Calculated properties

At the DFT-LDA level, wz-ZnO with a cation-site Be concentration of 25% ((0001) thin film, in-plane biaxial strain +3%, one Zn$_{36}$Be$_{12}$O$_{48}$ quasirandom supercell, homogeneous ferroelectric switching along the path through the planar h-BN-like configuration) (remark: the same calculation in r2SCAN+rVV10 missed its lab check; real films switch at far lower fields) shows an intrinsic E$_c$ from the steepest slope of the path (forward) of 24.7 MV/cm and an intrinsic switching field from the maximum slope of the energy path, backward of 26.1 MV/cm.
At the r2SCAN+rVV10 level, Pca2₁ Hf$_{0.5}$Zr$_{0.5}$O$_2$ with 12.5% Gd on cation sites, compensated by vacancies on 3.12% of O sites (+2% biaxial strain relative to the polar phase's (001) plane, lowest-energy orientation for this phase, one Hf$_{14}$Zr$_{14}$Gd$_4$O$_{62}$ SQS cell) shows a cell volume normalized per cation site of 35.06 Å^3 and a mean in-plane stress (tensile positive) of 4.9 GPa.
According to r2SCAN+rVV10, Sr-Si co-doped wurtzite GaN with 4.17% Sr and 4.17% Si on the cation sites (σ = 0, Ga$_{44}$Sr$_2$Si$_2$N$_{48}$ SQS (one configuration), homogeneous P reversal, wurtzite → h-BN-like → inverted wurtzite) has a volume per cation site (TS) of 22.59 Å^3, a saddle-point c/a ratio of 1.409 and a calculated E$_{gap}$ (at the transition state) of 1.8 eV.
According to r²SCAN, Os migration by the vacancy mechanism in RuSi in Pm-3m (on Ru's site, paired with a vacancy of Ru) has a Bader charge on Os in the most stable configuration of -1.48 e, a m_Os, lowest-energy state of 0 μB, a defect-induced volume change upon relaxation, lowest-energy state of -5.2 Å^3, a shortest Os–Si interatomic distance in the most stable configuration of 2.48 Å and a shortest Os–Ru interatomic distance in the most stable configuration of 2.92 Å.
At the rev-vdW-DF2 level, one Sc atom filling a single Ta vacancy 1.2 Å beneath the Si-terminated (10$\bar{1}$2) facet of TaSi$_2$ shows a Sc height above the topmost atoms of the clean surface of -0.87 Å, an off-site relaxation distance of scandium of 0.36 Å, a nearest Sc–Si separation of 2.70 Å, a nearest Sc–Ta separation of 3.25 Å, a partial charge on Sc from Bader analysis of 1.36 e and a largest shift in a host atom's position of 0.40 Å.
According to detailed balance with unit sticking on rev-vdW-DF2, the CH$_2$F$_2$/Rh(100) adsorption system (remark: this method missed its lab check on binding energies) has a common logarithm of the desorption rate coefficient k$_{des}$ in s⁻¹ at 200 °C of 12.9, a common logarithm of the desorption rate coefficient k$_{des}$ in s⁻¹ at 300 °C of 13.1 and a common logarithm of the desorption rate coefficient k$_{des}$ in s⁻¹ at 400 °C of 13.2.
According to RPBE on rescaled r2SCAN geometries, the H_i-N_i defect pair in Ru in P6$_3$/mmc (96-site supercell, H–N distance 4.26 Å, no shared host neighbors, H coordinated by 6 Ru and N by 6 Ru) (remark: not checked against measurements) has a binding energy E$_b$ (positive values indicate an attractive interaction) of 0.012 eV.
At the HSE level, C on O's site next to Cl on O's site in monoclinic ZrO2 in P21/c (in its lowest form at each charge) (remark: not checked against measurements) shows a trace of the relaxation volume tensor for q = +3, E$_F$ at the VBM of 9.3 Å^3, a charge-state +3 relaxation volume, Fermi level pinned to the conduction band edge of 7.6 Å^3, a strain derivative of the defect formation energy, dE_f/dε, for biaxial tension in the (001) plane, q = +3, E$_F$ at the VBM of -9 meV/% and a first derivative of the defect formation energy with respect to tensile strain, [100] uniaxial stress, q = +3, Fermi level pinned at the top of the valence band of 31 meV/%.
According to DD-PBE0 on HSE06 geometries, a substitutional magnesium impurity at the silicon site complexed with a substitutional vanadium impurity at the silicon site in 4H-SiC (4H polytype, charge 0, spin 1/2, on the hexagonal site of Si and the quasi-cubic site of Si, about C1 symmetry, nucleus: Si with 4 C at 1.85 to 1.89 Å, 1.85 Å from the atom with the most spin, the higher in isotropic coupling's size of 2 such) (remark: the isotropic part lacks core polarization) has an isotropic HFCC of ²⁹Si of 24.9 MHz and an axial spin-dipolar term b of the ²⁹Si A-tensor (A∥ = a$_{iso}$ + 2b) of -1.76 MHz.
According to PBEsol ΔSCF on r2SCAN+rVV10 geometries, a C atom (bonded to H and 2 C, and to Ga of the surface; one of 2 alike) of intact adsorbed MgCp2 on bare GaN (10$\bar{1}$0) substrate (surface coverage 1.01 nm⁻²) (remark: its lab check passed, but had no case like this; partly dissociated, with a bond stretched by over 18%) has a C 1s core-level binding energy (CLBE, from the surface's pre-adsorption vacuum level, aligned to one measured peak) of 289.44 eV.
At the LAK on r2SCAN geometries level, an O atom (bonded to 3 In; 3.20 Å from the defect) at an O vacancy (charge +2; the missing O was bonded to 2 In and 1 Ga; nearest metals In at 2.3 Å, In at 2.3 Å, Ga at 3.2 Å, Ga at 3.3 Å and Ga at 3.3 Å) in amorphous In-Ga-Zn-O (In:Ga:Zn = 1:1:2) (remark: such values missed their lab check; a learned potential made the glass; includes a lasting rearrangement of the glass) shows an oxygen-17 quadrupolar coupling C_Q of 4.24 MHz.
According to ωB97X-D3(BJ), gaseous ZrCl3(hmds) (name: (bis(trimethylsilyl)amido)trichlorozirconium) has a zero-point energy correction of 6.400 eV.
According to r2SCAN ΔSCF on r2SCAN+rVV10 geometries, a C atom (bonded to 3 H and Pt; one of 3 alike) of intact adsorbed Pt(MeCp)Me3 on a-Al$_2$O$_3$ with F coverage of 7.2 nm⁻² (surface coverage 0.90 nm⁻²) (remark: its lab check passed, but had no case like this; one small patch, and a learned potential made the glass; the surface is metastable, as it has a lower form) has a C 1s core-level binding energy (CLBE, from the surface's pre-adsorption vacuum level, aligned to one measured peak) of 290.03 eV.
According to transition-state theory on RPBE//r2SCAN+rVV10, the ligand transfer F* + SOCl2 → Cl* + SOFCl, which hands Cl to a top Zn atom (originally bonded to 5 F) on ZnF$_2$(110) (surface unit cell of 1.65 nm²) (remark: r2SCAN+rVV10 missed its lab check on barriers; a lower path may exist) has a log10 of the rate per empty site in s⁻¹ for gas-phase reactant at 1 Torr crossing the barrier at 150 °C of -7.9, a log10 of the rate per empty site in s⁻¹ for gas-phase reactant at 1 Torr crossing the barrier at 250 °C of -6.2 and a log10 of the rate per empty site in s⁻¹ for gas-phase reactant at 1 Torr crossing the barrier at 350 °C of -5.0.
According to rev-vdW-DF2, the reaction SiF2I2* → SiFI2* + F* on Si-terminated ZrSi2(021) (axes c < a < b) (remark: not checked against measurements) has a reaction energy with each species adsorbed separately of -0.94 eV.
According to RPBE on rescaled r2SCAN geometries, the fluorine interstitial ($\mathrm{F_{i}}$) in Pd in Fm$\bar{3}$m (most favorable site, F 4-fold coordinated to Pd, μ_F referenced to HF consumed and H$_2$ formed) (remark: not checked against measurements; run without spin, though r2SCAN would give the crystal moments) has a solution energy without ZPE correction of 4.05 eV and a solution energy including r2SCAN zero-point energy of 4.00 eV.
According to optB88-vdW//rev-vdW-DF2, the MoCl$_5$ adsorbate on a tetragonal MoSi$_2$(112) slab with Si termination and a pre-existing Cl adlayer of 6.5 atoms nm⁻² (1.24 nm² surface supercell) (remark: the same calculation in rev-vdW-DF2 missed its lab check on clean surfaces; the surface itself rearranges; the layer rearranges into a higher form than its reference, and a lower one may exist; an adsorbed state may be short-lived; may include a further rebuilding of the surface; it binds differently on the clean surface) has a shift in adsorption energy vs. the clean surface (positive if weaker) of 2.09 eV.
At the r²SCAN level, the bound I–vacancy pair, with the vacancy on the Si site, in IrSi in Pnma (remark: not checked against measurements; the lowest interstitial has a host atom off its site, which may take a high barrier to reach; the small cell strains the interstitial, raising its energy) shows a common logarithm of the vacancy content per matrix atom that puts half of the I in I–vacancy complexes at 100 °C of -70.9, a common logarithm of the vacancy content per matrix atom that puts half of the I in I–vacancy complexes at 400 °C of -39.1 and a common logarithm of the vacancy content per matrix atom that puts half of the I in I–vacancy complexes at 800 °C of -24.4.
At the G0W0@ωB97X-D3(BJ)//ωB97X-D3(BJ) level, gaseous SiH(NHtBu) (name: (tert-butylamido)hydridosilicon) shows an electron binding energy of occupied level 1, numbered downward from the highest with degenerate levels taken together of 8.6 eV, an electron binding energy of occupied level 2, numbered downward from the highest with degenerate levels taken together of 9.9 eV, an electron binding energy of occupied level 3, numbered downward from the highest with degenerate levels taken together of 11.8 eV, an electron binding energy of occupied level 4, numbered downward from the highest with degenerate levels taken together of 12.4 eV, an electron binding energy of occupied level 5, numbered downward from the highest with degenerate levels taken together of 13.5 eV and an electron binding energy of occupied level 6, numbered downward from the highest with degenerate levels taken together of 14.2 eV.
At the GGA-PBEsol level, randomly distributed Ti_Si substitutional defects in TiSi in Pnma (3.1 per 100 lattice sites, i.e. 6% of the Si sublattice, ferromagnetic initialization) (remark: relaxed without spin) shows a minimum Si–Si nearest-neighbor distance of 2.35 Å, a minimum Si–Ti nearest-neighbor distance of 2.44 Å and a minimum Ti–Ti nearest-neighbor distance of 2.52 Å.
According to RPBE, a silicon dangling bond back-bonded to three silicon atoms near the interface of HfSiO$_4$ with Si(001) (0.6 Å into the Si from interface 1, the upper (001) face of Si against HfSiO4, total charge 0, reaction: Si• + H2S → Si-SH + H) (remark: one path at one site in one model; the released atom ends up bonded, not free; an end point may not be fully relaxed; the path dips below its start; not checked against measurements) has a ΔE$_{IS}$ vs. DB⁰ + H$_2$S(g) of 1.39 eV.
At the DD-r2SCAN + one-dimensional multiphonon theory with HSE06 coupling level, a substitutional bismuth impurity at the silicon site ($\mathrm{Bi_{Si}}$) in sinoite (Si$_2$N$_2$O) (spin state with total moment 1 μB for defect charge 0 and 0 μB for defect charge -1) (remark: from an extrapolated curve; other routes probably dominate; depends on where the coupling is taken; such values missed their lab check badly, and real capture can be far faster) shows a σ$_p$ (direct multiphonon, 300 K, q = -1) of 7.4e-22 cm².
At the GGA-PBEsol level, interstitial Ni in wurtzite BeO in P63mc (in the lowest form on its migration path) (remark: a rival form or path lies close; not checked against measurements) shows a relaxation volume in charge state 0 of 16.9 Å^3.
At the rev-vdW-DF2 level, the band of the antisymmetric C-H stretch of CH2 bonded to C and Ru (2 modes per cell) at the reacting site after the step O-H* + Ru(EtCp)(dmpd) → O-Ru(dmpd)* + EtCpH (dmpd = 2,4-dimethylpentadienyl) on hydroxylated α-cristobalite SiO$_2$(101) (single silanols, 4.9 OH/nm²) (1.6 nm² supercell) (remark: the product may have lower forms) shows an average length of the bonds undergoing the stretching vibration of 1.096 Å.
At the r²SCAN level, an N dangling bond (backed by two Si) with added H near the interface of Si$_3$N$_4$ on the polar faces of Al$_{0.25}$Ga$_{0.75}$N (amorphous Si$_3$N$_4$ on Al$_{0.25}$Ga$_{0.75}$N(0001) (metal polarity), interface 1, 5.3 Å into the Si$_3$N$_4$) (remark: one site in one model; a lower structure may be missing; not checked against measurements) shows a hydrogen binding energy referenced to the isolated atom (Fermi energy at the center of the Al$_{0.25}$Ga$_{0.75}$N bandgap, positive if favorable) of 4.35 eV and a binding energy with respect to free atomic hydrogen for a Fermi level at the Al$_{0.25}$Ga$_{0.75}$N conduction-band edge (positive means favourable) of 3.05 eV.
At the GGA-PBEsol level, the band of the C-C stretch of C bonded to two C and two Mo (mixed with the bend of CH bonded to two C and two Mo; C-C stretch of CH bonded to two C and Mo; one mode per cell) at the reacting site after the step C5H5* → C5H4* + H* (earlier: Cp is adsorbed alone) on bare Mo(110) (1.1 nm² cell) (remark: such values missed their lab check in r2SCAN+rVV10; the product may have lower forms) shows a ν̃_harm of 1247 cm-1.
At the r²SCAN level, a near-interface Si dangling bond with three N back-bonds at Si$_3$N$_4$/GaN(1$\bar{1}$00) (in the amorphous Si$_3$N$_4$, 4.5 Å away from interface 1) (remark: one site in one model; shallow levels aren't counted) shows a charge state with the lowest formation energy at every Fermi level in the GaN gap of 1 e.
At the rev-vdW-DF2 level, Co(CO)$_3$(NO)(a) → Co(CO)$_2$(NO)(a) + CO(a), CoSi$_2$(110), Co/Si termination (remark: this method puts whole depositions too far uphill; a bond is so stretched that an adsorbate may be little more than its pieces; a ligand is bound by another atom than usual) shows a reaction energy with each species adsorbed separately of -0.66 eV.
At the r²SCAN level, wurtzite GaN with P on 4.17% of the anion sites (stress-free, Ga48P2N46 cell, lowest unconstrained path found for polarization reversal in 48 formula units) (remark: not checked against measurements) shows an energy barrier to polarisation reversal, ΔE$_b$ of 113.5 meV per formula unit.
At the DD-PBE0 on HSE06 geometries level, a vacant oxygen site complexed with a vacant silicon site ($\mathrm{Va_{O}}$–$\mathrm{Va_{Si}}$) in ZrSiO$_4$ in I4$_1$/amd (charge -1, spin 1/2, about C1 symmetry, nucleus: Zr with 8 O at 2.07 to 2.28 Å, 2.07 Å from the atom with the most spin) (remark: this charge is never the stable one; the isotropic part is numerically unsure by about 3 MHz; the isotropic part lacks core polarization) shows a ⁹¹Zr isotropic hyperfine coupling constant of 2.65 MHz.
At the optB88-vdW//rev-vdW-DF2 level, SiH$_3$SiHSiH$_3$* on acac-precovered NiSi(111) (mixed Ni–Si termination, 1.9 acac ligands/nm²) (1.54 nm² cell, acac: acetylacetonate) (remark: the same calculation in rev-vdW-DF2 missed its lab check on clean surfaces) shows an E$_f$ (vs. SiH$_4$(g), H$_2$(g)) of -0.95 eV.
At the HSE06 ΔSCF on r2SCAN geometries level, an O atom (neighbours In at 2.04 Å (which has 5 O), In at 2.10 Å (6 O), In at 2.11 Å (6 O)) in amorphous In-Ga oxide (In:Ga = 1:1) (defect-free, quenched sample 5) (remark: not checked against measurements; a learned potential made the glass) shows an O 1s binding energy relative to the average for oxygen in the defect-free film of -1.26 eV.